DFT results

We ran DFT (PBE) on FeGeSi in Ima2 and found that its ΔEf is -0.1 eV atom⁻¹.

We ran DFT (PBE) on monoclinic TaNb3S8 in #10 (-1.5% biaxial strain in the (001) plane) and found that its atomic volume is 20 Å3/atom.

When MgHf2O5 in Cmcm (+2.25% uniaxial strain along [001]) is calculated with DFT (PBEsol), the d_max from Mg to its first coordination shell is 2.305 angstrom and the mean transverse normal strain is -0.451 %.

When Ga5Al3S8 in P3m1 is calculated with r2SCAN meta-GGA, the hole conductivity effective mass (directional harmonic mean) is 0.650 m_e.